| Compound | System | Theory | Remark | Standard deviation over samples of the lowest formation energy among all sites, charge +2 [eV] | Standard deviation over samples of the lowest formation energy among all sites, charge 0 [eV] |
|---|---|---|---|---|---|
| O-site vacancy in an amorphous InGaZnO4 model cooled at 270 K/ps | E_F at the CBM, referenced to ½O2 | r2SCAN | a learned potential made the glass; not checked against measurements | 0.18 | 0.22 |